crystal  space group  system  method  remark  result
the reaction SiBr3I* → SiBr3* + I* on Mo/Si-terminated tetragonal MoSi2(110)  -  -  RPBE//rev-vdW-DF2  not checked against measurements  ΔrE for separately adsorbed species -0.61 eV
(001)-oriented ferroelectric PbZr0.5Ti0.5O3 film (P4mm) sandwiched between short-circuited VN(001) electrodes  -  17 cation planes thick, ending in (Zr,Ti)O2, ordered alloy, rock-salt VN strained to fit the film, abrupt single-domain model  LDA on r2SCAN+rVV10 geometries  not checked against measurements; sensitive to spin; carriers spilled into the film in r2SCAN+rVV10, so barriers and fields reflect a pinned band edge, not the interface  internal electric field along the film normal (positive along the polarization) -1.9 MV/cm
2H-tungsten diselenide  P6_3/mmc  Se vacancy paired with a N-on-Se substitution (V_{Se}–N_{Se}), 2H polytype, at the measured lattice, charge -1, C1 symmetry, local vibrational mode: the highest of 4  r2SCAN meta-GGA  the ground state's spin is unsure  harmonic vibrational wavenumber 604 1/cm; localised-mode wavenumber in the harmonic approximation for ¹⁵N rather than ¹⁴N on the defect's N site 585 1/cm
InAlP2:Se (space group P-4m2) with Se substituting 3.12% of P, [Se_P] = 6.8×10²⁰ cm⁻³  -  ordered alloy, periodically repeated neutral dopants, lattice constants fixed at the undoped r2SCAN values, no SOC  r2SCAN meta-GGA  not checked against measurements  relative band velocity at EF (doped/undoped, with the dopant-array band-folding correction) 1; Bloch character of the unfolded band at the Fermi energy 89 %; Se contribution to the band at the Fermi level 2.9 %; wavefunction weight of the undoped band on the replaced atom at kF 1.2 %